cubic IrNi4Ti [F-43m] by DFT (r2SCAN) -> μ_0M 0.26 T, spin polarization P at the Fermi energy -33 %
orthorhombic ZrScSe2 [Imm2] by DFT (r2SCAN) -> ħω_p (intraband, unscreened) 2.09 eV, smallest eigenvalue of the unscreened plasma frequency tensor 1.40 eV, first (lowest) plasmon energy 19.30 eV, total solar absorptance of an opaque surface 59 %, luminous transmittance of a 10 nm thick film 38 %, hyperbolic window width 0.01 eV
rhombohedral CdHg4MgLi2 [R-3m] by DFT (r2SCAN) -> λ at the reflectance dip 600 nm, reflectance at the dip minimum 77 %
monoclinic Sb2Se [C2/m] by r2SCAN+rVV10 -> ΔH_f -0.1 eV atom⁻¹
monoclinic TlGeSbSe3 [P2_1/m] by r2SCAN+rVV10 -> mean net atomic charge of Tl from Bader analysis 0.56 e, mean net atomic charge of Ge from Bader analysis 0.56 e, mean net atomic charge of Sb from Bader analysis 1.05 e, mean net atomic charge of Se from Bader analysis -0.72 e
monoclinic SiSb [C2/m] by r2SCAN+rVV10 shifted to the HSE06 gap -> static refractive index n(0) 3.58, high-frequency relative permittivity 12.8, refractive index at a wavelength of 589 nm 4.34, birefringence in the long-wavelength limit 0.124, 589 nm birefringence 0.308, direct absorption onset at α = 1 μm⁻¹ 1.40 eV
monoclinic SnRbICl2 [P2_1/m] by r2SCAN+rVV10 -> calculated E_gap 2.4 eV
rhombohedral Ti5C3As2 [R-3m] by DFT (r2SCAN) -> PDOS(E_F) of titanium 3d orbitals per eV per atom of Ti 0.79, PDOS(E_F) of carbon 2p orbitals per eV per atom of C 0.15, PDOS(E_F) of arsenic 4s orbitals per eV per atom of As 0.017, PDOS(E_F) of arsenic 4p orbitals per eV per atom of As 0.68
orthorhombic CoSBr [Pmmn] by r2SCAN+rVV10 -> intralayer electron effective mass 0.49 m_e, electron effective mass m_n* (density of states) 1.7 m_e, effective density of states in the conduction band at 300 K 5.5e+19 per cm³, CB1–CB2 separation 0.00 eV, m_h* 0.29 m_e, in-plane hole effective mass m*_h,∥ 0.20 m_e
Tl2ZrBr5F [I4mm] by r2SCAN+rVV10 -> principal EFG component V_zz at the Tl site 3.26 ×10²¹ V/m², Tl quadrupolar asymmetry parameter η_Q 0.04, principal EFG component V_zz at the Zr site -11.8 ×10²¹ V/m², Zr quadrupolar asymmetry parameter η_Q 0.00, magnitude of e²qQ/h at the Zr site 50.3 MHz, Zr NQR frequency ν_NQR (highest line) 15.1 MHz
monoclinic SnSr4At4 [C2/m] by r2SCAN+rVV10 -> average Bader volume of Sr 22.3 Å³, average Bader volume of Sn 61.6 Å³, average Bader volume of At 60.7 Å³
Sc3Ru3AlGe2 [P-62m] by DFT (r2SCAN) -> compression modulus 156 GPa